DFT results

W3S5Se, sheet, +1.5% uniaxial strain along a shortest lattice vector / Stillinger-Weber (force field) / strain energy Es: 2.412 meV/atom / σ2D (uniaxial, tensile positive): 1.776 N/m
IrRh (Pmmm), -0.5% uniaxial strain along [001] / r2SCAN / density of states within about 0.2 eV of the Fermi energy: 1.075 states/eV per atom / strain energy Es: 0.599 meV/atom / tension-positive uniaxial stress: -2.653 GPa
tetragonal perovskite BaTiO₃, +2.4% equibiaxial strain in (100) / PW91 / computed lowest direct band-gap energy E_dir: 2.308 eV; vs experiment: unstrained BaTiO3 (tetragonal, P4mm): smallest direct gap 3.13 eV (single crystal, 298 K, from k^2 extrapolation, optical absorption edge)
hafnium zirconium nitride (HfZr₂N₃) (P-3m1), -3% equibiaxial strain in (0001) / PBEsol / volume: 11.2 Å³/atom
InSe, sheet / PBEsol / valence band maximum below the vacuum level: 5.43 eV
FeTaO4 (P21/c) / PET-OMat-S (machine-learned potential) / bulk modulus B: 192 GPa
Cd₂SbCl (R3m) / PBE+D3(BJ) (remark: without LO-TO splitting) / highest Γ-point phonon frequency: 179 cm-1
tin silicide (SnSi₉) (I-4m2) / PW91 / volume: 22.1 Å³/atom